Q: What does r2SCAN meta-GGA give for Ga3In2As4Sb (#160) (+2% biaxial strain in the (0001) plane, other dimensions held)?
A: The frequency of the lowest Γ-point optical mode (negative values denote imaginary frequencies) is 32.24 cm⁻¹.

Q: What does vdW-DF2 give for MoTa5 (#123)?
A: The frequency of the lowest Γ-point optical mode (negative values denote imaginary frequencies) is 45.14 cm⁻¹.

Task: estimate the SevenNet-0 (machine-learned potential) result for CuSrAsF (#129) (+2.25% shear strain between [100] and [001]).
Answer: frequency of the lowest Γ-point optical mode (negative values denote imaginary frequencies) 56.46 cm⁻¹

Q: What does HSE06 hybrid DFT give for TaMo3Ni2 (Fmm2)?
A: The frequency of the lowest Γ-point optical mode (negative values denote imaginary frequencies) is 75.78 cm⁻¹.

Task: estimate the r2SCAN meta-GGA result for Cu2NiSr (#160).
Answer: frequency of the lowest Γ-point optical mode (negative values denote imaginary frequencies) 62.28 cm⁻¹

Q: What does PET-MAD-S 1.6 (machine-learned potential) give for RuAsSe (#14)?
A: The frequency of the lowest Γ-point optical mode (negative values denote imaginary frequencies) is 111.7 cm⁻¹.

Task: estimate the GGA-PBEsol result for GaInS2 (#31) (-2.4% uniaxial strain along [010]) (remark: doubtful: it relaxed to a cell whose proportions differ from the given one's by over 8%).
Answer: frequency of the lowest Γ-point optical mode (negative values denote imaginary frequencies) 47.71 cm⁻¹, directionally averaged lattice thermal conductivity κ_L at 300 K 5.376 W/mK and direction-averaged lattice contribution to the thermal conductivity at 300 K with every element isotopically pure 5.415 W/mK

Q: What does HSE06 hybrid DFT give for AlIrMoW (#216)?
A: The frequency of the lowest Γ-point optical mode (negative values denote imaginary frequencies) is 134.8 cm⁻¹.

Q: What does HSE06 hybrid DFT give for CuIn (#194) (at 10 GPa)?
A: The frequency of the lowest Γ-point optical mode (negative values denote imaginary frequencies) is 119.5 cm⁻¹.

Q: What does MACE-MPA-0 (machine-learned potential) give for Al4PtRh3 (#47) (at 6 GPa)?
A: The frequency of the lowest Γ-point optical mode (negative values denote imaginary frequencies) is 85.49 cm⁻¹.

Q: What does GGA-PBEsol give for D022 Al3Ta (+1.5% shear strain between [100] and [001])?
A: The frequency of the lowest Γ-point optical mode (negative values denote imaginary frequencies) is 162.7 cm⁻¹.

Q: What does HISS+SOC give for TcBa2H7 (#8)?
A: The frequency of the lowest Γ-point optical mode (negative values denote imaginary frequencies) is 42.42 cm⁻¹.